CoPbCsH$_{6}$ in #8
functional: r²SCAN
remark: doubtful
mean electron mass: 1.06 m_e

Nb$_{2}$La$_{2}$BaO$_{9}$ in #139
functional: rMS-RPBEl
mean electron mass: 0.43 m_e